DFT results

Task: estimate the r2SCAN + T-matrix and Boltzmann transport result for the Cu_i defect in cubic boron arsenide (F-43m) (+1 charge state, excluding phonon scattering by free carriers) (remark: this method missed its lab check on dopants that give free carriers).
Answer: lattice thermal conductivity at 300 K (1e17 defects/cm³) 1430 W/(m K), lattice thermal conductivity at 300 K (1e18 defects/cm³) 1240 W/(m K), lattice thermal conductivity at 300 K (1e19 defects/cm³) 599 W/(m K), lattice thermal conductivity at 300 K (1e20 defects/cm³) 161 W/(m K) and lattice thermal conductivity at 300 K (1e21 defects/cm³) 54.7 W/(m K)

Q: What does PBEsol (partly with r2SCAN force constants) + T-matrix and Boltzmann transport give for Zn on Be's site in wurtzite BeO (P63mc) (charge -2, no free-carrier scattering, averaged over directions) (remark: the same calculation in r2SCAN missed its lab check on dopants that give free carriers; the defect's scattering is probably a little low)?
A: The lattice thermal conductivity at 300 K (1e17 defects/cm³) is 369 W/(m K), the lattice thermal conductivity at 300 K (1e18 defects/cm³) is 357 W/(m K), the lattice thermal conductivity at 300 K (1e19 defects/cm³) is 277 W/(m K), the lattice thermal conductivity at 300 K (1e20 defects/cm³) is 108 W/(m K) and the lattice thermal conductivity at 300 K (1e21 defects/cm³) is 27.7 W/(m K).